{"formula": "perovskite SrZrO3 with 1 Bi and 1 Na both substituting for Sr per 8 formula units", "case": "most stable configuration found, fully relaxed, P1 symmetry, pseudocubic a ≤ b ≤ c", "xc": "DFT (PBEsol)", "remark": "not checked against measurements; functionals give different space groups", "unit-cell edge length a [Å]": 4.072, "length of lattice vector b [Å]": 4.082, "unit-cell dimension c [Å]": 4.086, "V/f.u. [Å3]": 67.93, "average inter-octahedral bond angle at the shared anions [deg]": 153.5, "maximum angular distortion of the unit cell from 90° [deg]": 0.8}
{"formula": "reaction Ru(EtCp)2* + H* → Ru(EtCp)* + EtCpH* on Ru(10-11)", "case": "EtCpH: 1-ethylcyclopentadiene", "xc": "harmonic transition-state theory on rev-vdW-DF2", "remark": "this method missed its lab check on barriers; the path may rise further; only an estimate, as no saddle converged", "lg(kf/s⁻¹) at 200 °C, site-normalised, unit coverages": -3.4, "lg(kf/s⁻¹) at 300 °C, site-normalised, unit coverages": -0.6, "lg(kf/s⁻¹) at 400 °C, site-normalised, unit coverages": 1.5, "log10 kb (s⁻¹ per site, unit coverages) at 300 °C": -20.2}
{"formula": "an O vacancy with added S near the interface of amorphous La2O3 on amorphous SiO2", "case": "0.5 Å into the amorphous La2O3 from interface 1", "xc": "hybrid DFT (HSE06)", "remark": "one site in one model; a metastable level; the glass itself may hold the carrier; this method missed its lab check", "ε(+1/0) − E_VBM, a-La2O3 [eV]": 0.93}
{"formula": "Al3 Cu2", "sg": "P-3m1, trigonal", "xc": "DFT (r2SCAN)", "remark": "not checked against measurements", "bulk ballistic G/A along [0001] (T = 300 K) [×10¹⁵ S/m²]": 0.532}
{"formula": "Si0.5Ge0.5(100) p(2×2) buckled-dimer surface with 6.5 H atoms nm⁻² adsorbed on the initially clean surface", "case": "1.23 nm² slab cell", "xc": "RPBE//r2SCAN+rVV10", "remark": "one random arrangement of the alloy; r2SCAN+rVV10 missed its lab check on level shifts", "ΔV_vac relative to the unmodified surface, referenced to the bulk-like potential in the slab interior [eV]": -0.19}
{"formula": "aqueous oxidation of the Si-H bond of Si(CH3)3-H (a cluster model of hydrogen-rich SiC or SiCO) by H2O2", "case": "concerted oxidation with 3 additional explicit waters, etchant concentration 1 mol L⁻¹", "xc": "DLPNO-CCSD(T)/CBS//B3LYP-D4 plus ωB97M-V/SMD solvation", "remark": "this method missed its lab check; B3LYP-D4 and ωB97M-V disagree, so the saddle may be misplaced", "activation free energy at 25 °C (largest rise from the reactants or any earlier minimum) [kJ/mol]": 140.9, "base-10 logarithm of the per-bond Eyring rate in s⁻¹ at 25 °C and an etchant concentration of 1 mol L⁻¹": -11.9}
{"formula": "TiSi", "sg": "Pnma", "case": "Mg migration by the vacancy mechanism, on Si's site, paired with a vacancy of Si, axes b < c < a", "xc": "optB86b-vdW on r2SCAN geometries", "remark": "the same calculation in r2SCAN missed its lab check; an upper bound", "diffusion activation energy at constant vacancy concentration [eV]": 2.74}
{"formula": "a-In2O3", "case": "O atom (bonded to 4 In at 2.14 to 2.28 Å), non-defective cell, melt-quench realization 7", "xc": "HSE06 on r2SCAN geometries", "remark": "such values missed their lab check; a learned potential made the glass", "¹⁷O quadrupole coupling C_Q (eQV_zz/h) [MHz]": 2.03}
{"formula": "a-In-Zn-O (cation ratio In:Zn = 1:5)", "case": "Zn atom (neighbours O at 1.93, 1.94, 1.97 and 2.09 Å; nearest metal Zn at 2.97 Å; 2.36 Å from the defect) at interstitial H (charge +1; as a hydroxyl; nearest metals Zn at 2.4 Å, Zn at 2.6 Å, Zn at 2.6 Å, Zn at 2.8 Å and Zn at 2.9 Å)", "xc": "DFT (r2SCAN)", "remark": "such values missed their lab check; a learned potential made the glass; includes a lasting rearrangement of the glass", "QCC C_Q for Zn-67 [MHz]": 20.0, "quadrupolar asymmetry parameter ηQ": 0.21}
{"formula": "diethylzinc (DEZ) adsorbed on the bare InAs(110) surface", "case": "undissociated, 0.64 molecules/nm²", "xc": "rev-vdW-DF2//r2SCAN+rVV10", "remark": "the same calculation in r2SCAN+rVV10 missed its lab check", "energy of adsorption, negative when adsorption is favorable [eV]": -0.68}
{"formula": "W (tungsten)", "sg": "Pm-3n, cubic", "case": "P bound to a monovacancy, energetically preferred W site, 10 W in the coordination shell of P", "xc": "PBEsol on rescaled r2SCAN geometries", "remark": "not checked against measurements", "ZPE-uncorrected E_bind(P_i–vacancy) with attraction taken as positive [eV]": 6.84, "zero-point-corrected vacancy binding energy E_bind of interstitial P (ZPE from r2SCAN, positive when binding is favorable) [eV]": 6.88}
{"formula": "a-In-Ga-O (cation ratio In:Ga = 2:1)", "case": "O atom (bonded to 3 In and 1 Ga; 2.80 Å from the defect) at an O vacancy holding two H (charge +2; as one H on metal and a hydroxyl; the missing O was bonded to 2 In and 1 Ga; nearest metals Ga at 1.9 Å, In at 2.2 Å, In at 2.2 Å, In at 3.4 Å and In at 3.7 Å)", "xc": "DFT (r2SCAN)", "remark": "such values missed their lab check; a learned potential made the glass", "¹⁷O quadrupole coupling C_Q (eQV_zz/h) [MHz]": -2.89, "quadrupolar asymmetry parameter ηQ": 0.71}
{"formula": "Rh(MeCp)(chd) adsorbed on Rh(211) precovered with 11.2 H per nm²", "case": "1.78 nm² cell, chd: 1,3-cyclohexadiene", "xc": "RPBE//rev-vdW-DF2", "remark": "the same calculation in rev-vdW-DF2 missed its lab check on clean surfaces; an adsorbate's ring lies on the surface, and has nearly left its metal", "Ead (negative = bound) [eV]": 0.94, "shift in adsorption energy vs. the clean surface (positive if weaker) [eV]": 1.01}
{"formula": "a bilayer of GaSe-type Ga2SeTe (Te-Ga-Ga-Se from the bottom) on ZrSe2 in AbC BaaB stacking", "case": "sites lettered from the bottom, anions in capitals, strained to a common lattice", "xc": "r2SCAN+rVV10", "remark": "not checked against measurements; rough, as the gap is nearly or fully closed", "VBM at Γ relative to the vacuum level above [eV]": -5.458, "VBM weight on layer 1 from the bottom [%]": 0.00, "VBM weight on layer 2 from the bottom [%]": 100, "CBM energy at the M point referenced to the top-surface vacuum level [eV]": -5.414, "contribution of layer 1 from the bottom to the conduction band minimum [%]": 99, "contribution of layer 2 from the bottom to the conduction band minimum [%]": 1}
{"formula": "tetragonal PTO", "sg": "P4mm, tetragonal", "case": "O-site C (C_{O}), Wyckoff position 2c, coordinated by 2 Ti at an average distance of 1.97 Å, most favourable growth conditions, Δμ_C = 0 eV and Δμ_O = -2.69 eV relative to the elemental phases", "xc": "r2SCAN with HSE06 band edges", "remark": "an unsure finite-size correction; not checked against measurements", "defect formation energy at the valence band maximum (q = +6) [eV]": -4.46}
{"formula": "HNMe2 adsorbed on 4H-SiC(000-1), with one H on each top C atom", "case": "undissociated, 1.02 molecules/nm²", "xc": "r2SCAN+rVV10 in VASP", "remark": "not checked against measurements", "energy of adsorption, negative when adsorption is favorable [eV]": -0.32}
{"formula": "aqueous oxidation of the Si-Ge bond of Si(OH)2-Ge on an edge of a ten-atom cage cut from silicon and capped with H, as on a (100) face, with Si elsewhere (a cluster model of SiGe) by peracetic acid", "case": "stepwise oxidation mechanism, 3 additional explicit waters, etchant concentration 1 mol/L", "xc": "PBE0-D3(BJ)/SMD//B3LYP-D4", "remark": "this method missed its lab check", "Gibbs free energy of the reactant complex relative to the separated reactants at 25 °C [kJ/mol]": 2.9, "relative Gibbs energy of TS1 (Si-O bond forming and H transfer, 25 °C, separated reactants taken as zero) [kJ/mol]": 64.9, "ΔG(separated reactants → intermediate adduct) at 25 °C [kJ/mol]": 62.8, "relative Gibbs energy of TS2 at 25 °C (forming Ge–O, breaking Si–Ge and O–O, separated reactants = 0) [kJ/mol]": 63.9, "ΔG(separated reactants → product complex) at 25 °C [kJ/mol]": -424.4}
{"formula": "gaseous BH2(NMe3)", "case": "name: dihydrido(trimethylamine)boron", "xc": "binary-encounter-Bethe (BEB) theory on G0W0 levels//ωB97X-D3(BJ)", "remark": "this method missed its lab check", "peak total electron-impact ionisation cross-section [Å²]": 14.9}
{"formula": "WSi2", "sg": "I4/mmm", "case": "P migration by the interstitial mechanism, on the way P takes a site of Si and pushes that atom out", "xc": "r2SCAN+rVV10 on rescaled r2SCAN geometries", "remark": "not checked against measurements; reaching this path from the most stable site may cost more", "Em (3D diffusion, without ZPE) [eV]": 1.53, "migration energy Em for three-dimensional diffusion including r2SCAN ZPE [eV]": 1.52}
{"formula": "GaN:Ti (P63mc, [Ti] = 2.7×10²¹ cm⁻³, 6.25% of Ga sites)", "case": "periodic array of neutral dopants, undoped r2SCAN lattice, site symmetry m, no SOC", "xc": "TASK on r2SCAN geometries", "remark": "the same calculation in HSE06 missed its lab check; another form is close in energy, and other methods may prefer it; dopant states pin the Fermi level, so the carrier count is an estimate", "Burstein–Moss shift of the undoped host at the same electron concentration in the rigid-band approximation [eV]": 0.514, "optical mass m_opt of the unperturbed host bands filled to the same electron concentration [m_e]": 0.275, "unscreened Drude plasma frequency of the pure host with equivalent rigid-band electron doping [eV]": 0.908}
{"formula": "an α-In2Se3-type monolayer of GaInSe2Te (Se-Ga-Te-In-Se from the bottom)", "case": "relaxed from a polar start, fourfold metal below and sixfold above", "xc": "HSE06 on r2SCAN+rVV10 geometries", "remark": "not checked against measurements; rough, as the gap is nearly or fully closed; another form is lower than the polar one", "calculated E_gap [eV]": 0.03}
{"formula": "protonolysis reaction InCl3 + HN(CH3)2 → In(N(CH3)2)Cl2 + HCl in the gas phase", "xc": "PW6B95-D3(BJ)//ωB97X-D3(BJ)", "298 K reaction enthalpy [kJ/mol]": 89.9}
{"formula": "added Au atom in a-Ru50Ti50", "case": "starting positions at the largest voids, after relaxation, mean over sites", "xc": "DFT (r2SCAN)", "remark": "a learned potential made the glass", "Bader charge of Au at the transition state of the easiest hop [e]": -1.24, "VB(Au) at the TS of the lowest-Ea hop [Å3]": 22.7, "μ(Au) at the saddle point, lowest-barrier hop [Bohr magnetons]": 0, "distance from Au to its nearest atom at the easiest hop's saddle [Å]": 2.50}
{"formula": "amorphous Ga-Zn oxide (Ga:Zn = 1:2)", "case": "Zn atom (bonded to 5 O; 2.62 Å from the defect) at an O vacancy (charge +2; the missing O was bonded to 4 Zn; nearest metals Zn at 2.2 Å, Zn at 2.6 Å, Zn at 2.8 Å, Ga at 3.1 Å and Zn at 3.3 Å)", "xc": "DFT (r2SCAN)", "remark": "such values missed their lab check; a learned potential made the glass; includes a lasting rearrangement of the glass", "QCC C_Q for Zn-67 [MHz]": 21.8, "quadrupolar asymmetry parameter ηQ": 0.39}
{"formula": "wz-AlN:Mg,Hf with 16.7% Mg and 16.7% Hf as percentages of all cation sites", "case": "(0001) film, +2% biaxial strain, one Al32Mg8Hf8N48 SQS", "xc": "HSE06 on r2SCAN+rVV10 geometries", "remark": "this method missed its lab check", "calculated E_gap (counting any defect levels) [eV]": 3.30}
{"formula": "α-gallium nitride", "case": "Ga-site Os (Os_{Ga}), charge 0, spin 1/2, about Cs symmetry, nucleus: Ga with 4 N at 1.92 to 1.95 Å, 3.36 Å from the atom with the most spin, mean of 2 alike", "xc": "DD-PBE0 on HSE06 geometries", "⁶⁹Ga nuclear quadrupole coupling eQV_zz/h [MHz]": -3.97, "integrated spin magnetization in the atom's Voronoi volume [electrons]": 0.018}
{"formula": "a-Ga-Zn-O (cation ratio Ga:Zn = 2:1)", "case": "Zn atom (bonded to 5 O; 3.12 Å from the defect) at interstitial H (charge -1; as a hydroxyl; nearest metals Ga at 2.4 Å, Zn at 2.7 Å, Ga at 2.7 Å, Ga at 3.0 Å and Zn at 3.1 Å)", "xc": "DFT (r2SCAN)", "remark": "such values missed their lab check; a learned potential made the glass; metals trap two of the electrons", "QCC C_Q for Zn-67 [MHz]": 15.1, "quadrupolar asymmetry parameter ηQ": 0.12}
{"formula": "bare (111)-oriented Al", "case": "gain peak (mostly the symmetric C-H stretch of CH3 bonded to Si) in the infrared difference spectrum (after less before, reacting groups only, field normal to the surface, 20 cm-1 line width) of the step SiMe3* → SiMe2* + Me* (earlier: SiMe3(NMe2) dissociates at its bond to NMe2), 1.1 nm² per periodic cell", "xc": "r2SCAN+rVV10", "remark": "such values missed their lab check in r2SCAN+rVV10; the product may have lower forms", "harmonic vibrational wavenumber ν̃ [cm-1]": 2986}
{"formula": "α-cristobalite SiO2(101) surface with 4.9 single silanol groups per nm²", "case": "band of the skeletal bend at CH bonded to two C and Hf (mixed with the skeletal bend at Hf bonded to 11 C and O; the highest in wavenumber of 3 such; 2 modes per cell) at the reacting site after the step O-H* + Hf(MeCp)2Me(OMe) → O-Hf(MeCp)2Me* + MeOH, 1.6 nm² per periodic cell", "xc": "r2SCAN+rVV10", "remark": "the product may have lower forms", "contrib. of named motion to band [%]": 58}
{"formula": "reaction [V(H2O)6]³⁺ + C4H4O6²⁻ ⇌ [V(C4H4O6)(H2O)4]⁺ + 2 H2O in aqueous solution", "case": "ligand, in any protonation state: L-tartrate", "xc": "ωB97M-V/SMD//B3LYP-D4 with no outer waters", "remark": "this method missed its lab check; the method's mean absolute error on like measurements is 9.3 log units", "binding constant expressed as log10 K at 25 °C": 21.6, "standard Gibbs free energy of reaction at 25 °C [kJ/mol]": -123.2}
{"formula": "gaseous LaCl3(thf)", "case": "name: trichloro(tetrahydrofuran)lanthanum", "xc": "ωB97M-V//ωB97X-D3(BJ)", "Cl 3p character of the orbital vacated on vertical ionization [%]": 96, "root-mean-square radius of the orbital emptied on vertical ionisation [Å]": 2.7}
{"formula": "H3O⁺-assisted hydrolysis of In(OH)2(H2O)–PH2 (a cluster mimicking InP) at the In–P bond in water", "case": "4 more waters included explicitly, 1 mol dm⁻³ etchant, proceeds by hydrolysis", "xc": "r2SCAN-D4/SMD//B3LYP-D4", "remark": "this method missed its lab check; the metal has fewer neighbors than in many solids, so may react far more easily than its film; the metal may hold too few waters; ωB97M-V's barriers on metals are below measured ones", "activation free energy at 25 °C (largest rise from the reactants or any earlier minimum) [kJ/mol]": 79.3, "base-10 logarithm of the per-bond Eyring rate in s⁻¹ at 25 °C and an etchant concentration of 1 mol L⁻¹": -1.1}